Q: What does GGA-PBEsol give for Ca$_3$PCl$_3$ [No. 65] (remark: without LO-TO splitting)?
A: The maximum zone-center phonon frequency (no LO-TO splitting) is 276 cm⁻¹.

Q: What does LDA give for Zr8Co3Ni [P422] (remark: doubtful: it includes the strain energy of another functional's geometry)?
A: The E$_f$ is -0.29 eV atom⁻¹.

Task: estimate the GGA-PBEsol result for LaYPtZn [No. 38].
Answer: Poisson's ratio (Voigt–Reuss–Hill average) 0.372, speed of sound (longitudinal, polycrystalline) 3.464 km s⁻¹, transverse acoustic velocity v$_T$ in polycrystalline form 1.564 km s⁻¹ and Debye temperature from elastic wave velocities 183.1 K

Task: estimate the r²SCAN result for LuZrTi$_2$P$_2$ [No. 107] (+1.5% biaxial (001) strain at constant perpendicular cell length).
Answer: lowest optical phonon frequency at Γ (imaginary shown as negative) 122.5 cm⁻¹

Q: What does r²SCAN give for CaAuLi [No. 44] (P = 1.5 GPa)?
A: The longest Li bond length in the first coordination shell is 3.304 Å and the volume change is -3.295 %.

Q: What does HSE give for Ti$_2$RuMoN$_2$ [No. 44]?
A: The E$_f$ is -0.85 eV atom⁻¹.

Task: estimate the SCAN result for Ti$_2$NiAu [No. 99] (remark: doubtful: it includes the strain energy of another functional's geometry).
Answer: E$_f$ -0.47 eV atom⁻¹

Task: estimate the LDA result for WAg$_5$ [No. 155] (remark: doubtful: the cells may be in different spin or electronic states, so their differences needn't come from the stated change).
Answer: density of states within about 0.2 eV of the Fermi energy 1.008 states/eV per atom

Q: What does HSE give for Ta2VCu [P42/mmc]?
A: The net magnetization is 0.59 μB per atom.

Task: estimate the r²SCAN result for NaLi$_2$AcP$_2$ [No. 164] (ε$_{biax}$ = -4.5% in the (0001) plane).
Answer: strain perpendicular to the (0001) plane 2.645 %

Q: What does BEEF-vdW give for PdNiIn$_2$ [No. 225]?
A: The lowest optical phonon frequency at Γ (imaginary shown as negative) is 91.43 cm⁻¹.

Q: What does r²SCAN give for Cs$_2$Ac$_2$Se$_3$S [No. 6]?
A: The highest Γ-point phonon frequency of the simulation cell is 194.2 cm⁻¹ and the excess enthalpy over a mechanical mixture of R$\bar{3}$m CsAcS$_2$ and R$\bar{3}$m CsAcSe$_2$ is 3.159 meV atom⁻¹.

Task: estimate the MS-PBEl result for BaFe$_2$PAs [No. 107] (uniaxial [100] strain of +1.5%).
Answer: cell volume per atom 18.7 Å3/atom

Q: What does AM05 give for MoAu$_2$Cu [No. 123] (remark: doubtful)?
A: The mean Fermi speed is 4.435 10⁵ m/s.

Q: What does rev-vdW-DF2 give for Ag2HgGeTe4 [I-42m]?
A: The E$_f$ is -0.03 eV atom⁻¹.

Task: estimate the DD-r2SCANH result for β-BaZrF$_6$ (ε$_{biax}$ = +3% in the (001) plane).
Answer: computed minimum direct band gap 11.76 eV